Calculated properties

| Compound | Symmetry | Case | Theory | Result |
|---|---|---|---|---|
| monoclinic USeO₅ | P2₁/m, no. 11 | isolated sheet, 1 layer | rVV10 | ionization energy 7.41 eV |
| SnGe3 | R-3 | (11-20) surface, 5.2 Å film | PBEsol | D(E) averaged from about 0.2 eV below to about 0.2 eV above EF 0.385 states/eV per atom |